DFT results

[optB88-vdW//rev-vdW-DF2] BC_ad → B_ad + C_ad on ruthenium (10-15) (remark: the same calculation in rev-vdW-DF2 missed its lab check): transition-state energy relative to the adsorbed reactant = 1.11 eV
[optB88-vdW//rev-vdW-DF2] splitting of chemisorbed or physisorbed Al(C2H5)I into AlI* + C2H5* on aluminum-terminated θ-CuAl2(001) (remark: the same calculation in rev-vdW-DF2 missed its lab check): transition-state energy relative to the adsorbed reactant = 0.55 eV
[rev-vdW-DF2] cleavage of hydrogen from surface-bound CH3CCHCCH2, with CH2CCHCCH2 and H both staying adsorbed, on RuAl(100) terminated by aluminum (remark: this method missed its lab check): transition-state energy relative to the adsorbed reactant = 1.36 eV
[optB88-vdW//rev-vdW-DF2] HI(a) → H(a) + I(a) dissociation step on the Co/Si-terminated CoSi(100) facet (remark: the same calculation in rev-vdW-DF2 missed its lab check; the saddle is mainly another motion than the bond's breaking): transition-state energy relative to the adsorbed reactant = 0.06 eV, transition-state energy referenced to the vapor-phase reactant = -0.71 eV
[optB88-vdW//rev-vdW-DF2] dissociation of adsorbed COOH into adsorbed CO2 and an adsorbed H atom on Al-terminated γ-TiAl(110) (remark: the same calculation in rev-vdW-DF2 missed its lab check): transition-state energy relative to the adsorbed reactant = 0.62 eV
[optB88-vdW//rev-vdW-DF2] the reaction MoF2* → MoF* + F* on Mo(110) precovered with 6.2 O per nm², 1.12 nm² cell (remark: the same calculation in rev-vdW-DF2 missed its lab check on clean surfaces' barriers; the layer rearranges into a higher form than its reference, and a lower one may exist): transition-state energy relative to the adsorbed reactant = 0.49 eV, reverse activation barrier from the separately adsorbed products = 0.46 eV, change in transition-state energy from the clean surface, with both energies relative to the gas = 0.60 eV
[rev-vdW-DF2] dissociation of adsorbed SiO into adsorbed O and adsorbed Si on the Si-terminated Mo5Si3(110) surface (remark: this method missed its lab check): transition-state energy relative to the adsorbed reactant = 0.41 eV, transition-state energy referenced to the vapor-phase reactant = -1.91 eV
[optB88-vdW//rev-vdW-DF2] c-C5H5(a) → c-[CCHCHCHCH](a) + H(a) on Rh(111) (remark: the same calculation in rev-vdW-DF2 missed its lab check): transition-state energy relative to the adsorbed reactant = 1.19 eV
[RPBE//rev-vdW-DF2] the reaction SiH(CH3)2* → Si(CH3)2* + H* on W(110): transition-state energy relative to the adsorbed reactant = 0.17 eV
[r2SCAN+rVV10//rev-vdW-DF2] the reaction CH3C(CH2)CH2* → CH3C(CH)CH2* + H* on Al/Ir-terminated IrAl(110) (remark: the same calculation in rev-vdW-DF2 missed its lab check): transition-state energy relative to the adsorbed reactant = 0.69 eV
[RPBE//rev-vdW-DF2] CC(O)C(O)O(a) → CCO(a) + CO2(a) on the copper (111) surface: transition-state energy relative to the adsorbed reactant = 0.06 eV
[rev-vdW-DF2] formation of adsorbed 1,3-cyclohexadiene and O* from cyclo[CH(O)CHCH2CH2CHCH]* on Ir(211), chd: 1,3-cyclohexadiene (remark: this method missed its lab check): transition-state energy relative to the adsorbed reactant = 0.92 eV
[rev-vdW-DF2] cleavage of hydrogen from surface-bound CH3CCH, with CH2CCH and H both staying adsorbed, on CoSi2(111) terminated by silicon (remark: this method missed its lab check): transition-state energy relative to the adsorbed reactant = 1.46 eV, transition-state energy referenced to the vapor-phase reactant = -0.90 eV
[RPBE//rev-vdW-DF2] the reaction CH3C(CH2)NCCHN* → CH3C(CH)NCCHN* + H* on Al/Co-terminated CoAl(110): transition-state energy relative to the adsorbed reactant = 0.27 eV
[optB88-vdW//rev-vdW-DF2] reaction AlH3(N(CH3)3)* → AlH2(N(CH3)3)* + H* on Al/Sc-terminated Al3Sc(111) precovered with 10.3 Sc per nm², periodic surface cell of 1.16 square nanometres (remark: the same calculation in rev-vdW-DF2 missed its lab check on clean surfaces' barriers; it may split as it lands; the saddle has no imaginary mode on a rigid slab): transition-state energy relative to the adsorbed reactant = 0.10 eV
[r2SCAN+rVV10//rev-vdW-DF2] surface reaction CH3CH(CH3)NC_ads → CH3CH(CH2)NC_ads + H_ads on single-crystal Ni(111) (remark: the same calculation in rev-vdW-DF2 missed its lab check): transition-state energy relative to the adsorbed reactant = 0.96 eV
[RPBE//rev-vdW-DF2] reaction NbHCp2* → NbH(Cp)* + (Cp)* on Si-terminated NbSi2(10-12) (remark: the barrier may be far too high, as the path may not begin at the reactant's lowest pose; the saddle is mainly another motion than the bond's breaking): transition-state energy relative to the adsorbed reactant = 1.35 eV
[RPBE//rev-vdW-DF2] cyclo[CH(SiCl)CHCHCHCH](ads) → C5H5(ads) + SiCl(ads) over Ni/Si-terminated NiSi (111) (remark: the saddle has no imaginary mode on a rigid slab): transition-state energy relative to the adsorbed reactant = 0.49 eV
[rev-vdW-DF2] dissociation of adsorbed SiI3CH3 to adsorbed CH3 and SiI3 on Si-terminated TiSi(210) (lattice constants b < c < a) (remark: this method missed its lab check; an adsorbate has partly split; only an estimate, as no saddle converged; further bonds break past the saddle): transition-state energy relative to the adsorbed reactant = 1.26 eV
[RPBE//rev-vdW-DF2] reaction SiN(CH3)2* → N(CH3)2* + Si* on Si-terminated ZrSi2(021) (axes c < a < b): transition-state energy relative to the adsorbed reactant = 1.19 eV
[rev-vdW-DF2] cleavage of hydrogen from surface-bound CH3C(CH3)N, with CH3C(CH2)N and H both staying adsorbed, on NiSi2(111) terminated by silicon (remark: this method missed its lab check): transition-state energy relative to the adsorbed reactant = 1.11 eV
[rev-vdW-DF2] cyclo[CH2CH2CH2CH2CH2CH2]* → cyclo[CH2CH2CH2CH2CH2CH]* + H* on Si-terminated C54-TiSi2(111) (remark: this method missed its lab check): transition-state energy relative to the adsorbed reactant = 1.45 eV, transition-state energy referenced to the vapor-phase reactant = 1.02 eV
[RPBE//rev-vdW-DF2] the reaction CH3I* → CH3* + I* on Si-terminated PtSi(011) (axes b < a < c): transition-state energy relative to the adsorbed reactant = 0.56 eV, transition-state energy referenced to the vapor-phase reactant = 0.58 eV
[optB88-vdW//rev-vdW-DF2] the reaction SiH2N(C(CH3)(NCH3))(CH3)* → Me-amd* + SiH2* on Ru/Si-terminated CsCl-type RuSi(110), Me-amd: N,N'-dimethylacetamidinate (remark: the same calculation in rev-vdW-DF2 missed its lab check): transition-state energy relative to the adsorbed reactant = 0.75 eV
[optB88-vdW//rev-vdW-DF2] the reaction Ta(NH3)F2* → Ta(NH2)F2* + H* on N-terminated ε-TaN(10-11) (remark: the same calculation in rev-vdW-DF2 missed its lab check): transition-state energy relative to the adsorbed reactant = 0.74 eV
[RPBE//rev-vdW-DF2] the reaction Mo(NH2)Br2* → Mo(NH)Br2* + H* on Mo/N-terminated β-Mo2N(001): transition-state energy relative to the adsorbed reactant = 1.31 eV
[r2SCAN+rVV10//rev-vdW-DF2] cleavage of hydrogen from surface-bound AlH3F, with AlH2F and H both staying adsorbed, on Al3Ta(110) terminated by aluminum (remark: the same calculation in rev-vdW-DF2 missed its lab check; only an estimate, as no saddle converged; the top lies below the separated reactants or products): transition-state energy relative to the adsorbed reactant = -0.01 eV
[rev-vdW-DF2] cleavage of iodine from surface-bound SiCl2I2, with SiCl2I and I both staying adsorbed, on Mo3Si(110) terminated by silicon (remark: this method missed its lab check; the barrier may be too low, as DFT didn't follow the whole path; the saddle is mainly another motion than the bond's breaking): transition-state energy relative to the adsorbed reactant = 0.31 eV, transition-state energy referenced to the vapor-phase reactant = -1.84 eV
[rev-vdW-DF2] CH2C* dissociation into CH2* and C* on the Si-terminated IrSi(011) surface (lattice parameters b < a < c) (remark: this method missed its lab check; the barrier may be too low, as DFT didn't follow the whole path): transition-state energy relative to the adsorbed reactant = 1.99 eV
[optB88-vdW//rev-vdW-DF2] splitting of surface-bound Al(CH3CH(CH2)CH3) into Al and CH3CH(CH2)CH3 adsorbates on an Al3Ti(110) slab terminated by a layer of aluminum (remark: the same calculation in rev-vdW-DF2 missed its lab check): transition-state energy relative to the adsorbed reactant = 1.10 eV
[optB88-vdW//rev-vdW-DF2] the reaction CH3CH(CH)NC(CH3)N* → CH3CH(C)NC(CH3)N* + H* on Co(0001) (remark: the same calculation in rev-vdW-DF2 missed its lab check): transition-state energy relative to the adsorbed reactant = 0.57 eV
[RPBE//rev-vdW-DF2] reaction NiCl* → Ni* + Cl* on Al/Ni-terminated NiAl(110) precovered with 7.5 Al(CH3) per nm², periodic surface cell of 0.94 square nanometres (remark: the layer rearranges into a higher form than its reference, and a lower one may exist; an adsorbed state may be short-lived; the barrier may be too high, as the path starts above the reactants' lowest state; a reactant or product has no intact minimum): transition-state energy relative to the adsorbed reactant = 0.54 eV